Computed values

[r2SCAN meta-GGA] Ni5Ba10O17 (space group C2/m): density = 6.26 g/cm^3, energy relative to the most stable decomposition products = 13 meV/atom, atomisation energy per atom = 5.11 eV per atom, Fermi-level density of states = 0.21 per eV per atom
[HSE06 hybrid DFT] Ti2CrO6 (space group P42/mnm): calculated energy gap = 1.66 eV
[r2SCAN meta-GGA] FeMn2Tc(111) slab (space group Pmmm): surface energy = 2.18 J/m²
[r2SCAN+rVV10] bismuth chromite (space group R3c): shear modulus = 78 GPa, Young's modulus of elasticity = 199 GPa
[r2SCAN+rVV10] Rb3SbTe4 (space group Pnma), (101) surface: surface energy = 0.27 J/m²
[r2SCAN+U] CaMnP2O8 (space group C2/m): max. atomic moment = 2.55 μ_B, magnetic polarization J = 0.00 T, energy of the lowest non-ferromagnetic order relative to the ferromagnetic state = -5 meV per magnetic atom
[r2SCAN meta-GGA] Al2MnLi(110) slab (space group Fm-3m): WF = 3.78 eV
[r2SCAN+rVV10] LiZnIn3Bi4 (space group P-43m): enthalpy of formation = -0.12 eV per atom
[r2SCAN+rVV10] Ti2ZnGeS6 (space group Pna21): cell volume per atom = 19.4 A^3/atom
[r2SCAN+DMFT at 600 K, paramagnetic] molybdenum(III) oxide (space group P6322), double counting: following, kelvin: 600: Eg (DMFT, paramagnetic) = 0.0 eV, DMFT mass renormalization = 1.32, largest persistent on-site moment along one axis in the paramagnetic DMFT solution = 0.18 μ_B, max. local √⟨m_z²⟩ (DMFT) = 1.74 μ_B
[r2SCAN meta-GGA] Sr2C2O6 (space group Cmmm): net magnetic moment μ = 0.00 μ_B/atom
[HSE06+D3] PdFe2S4 (space group P21/c): calculated energy gap = 1.96 eV
[HSE06 hybrid DFT] Li2CaB6Te2 (space group Aea2): calculated energy gap = 0.48 eV
[DFT (PBEsol)] Pa2SiC2 (space group I4/mmm): density = 11.36 g/cm^3, energy relative to the most stable decomposition products = 7 meV/atom, Fermi-level density of states = 0.70 per eV per atom
[r2SCAN meta-GGA] ScCr2Nb3N6 (space group P63/mcm): density = 6.98 g/cm^3, energy relative to the most stable decomposition products = 12 meV/atom, atomisation energy per atom = 6.27 eV per atom, Fermi-level density of states = 0.03 per eV per atom
[DFT-LDA] NaAl(CO3)2 (space group R-3), compare: mixture: LDA equilibrium volume = 9.26 A^3/atom, E_form calculated within the LDA = -2.246 eV per atom
[r2SCAN meta-GGA] Na2Ca6Mg3MnIr4O24 (space group P-1): density = 5.81 g/cm^3, energy relative to the most stable decomposition products = 30 meV/atom, atomisation energy per atom = 5.08 eV per atom
[r2SCAN+rVV10] ReSn4Na15O18F2 (space group P-1): cell volume per atom = 11.9 A^3/atom
[r2SCAN+U] Nb2Cu3O8 (space group P-1): enthalpy of formation = -1.98 eV per atom
[r2SCAN meta-GGA] PrAsSe (space group P4/nmm): density = 6.61 g/cm^3, energy relative to the most stable decomposition products = 37 meV/atom, Fermi-level density of states = 0.14 per eV per atom
[r2SCAN meta-GGA] AuCu8Ni3Mn4 (space group P4mm): B0 = 149 GPa
[HSE06 hybrid DFT] CrKSe2 (space group R-3m): calculated energy gap = 1.63 eV
[r2SCAN meta-GGA] ScKr2F7 (space group P4mm): shear modulus = 11 GPa, Young's modulus of elasticity = 30 GPa
[r2SCAN meta-GGA] Ti8CaNa7Te16 (space group P-3m1) (remark: the magnetic order is undecided): net magnetic moment μ = 0.28 μ_B/atom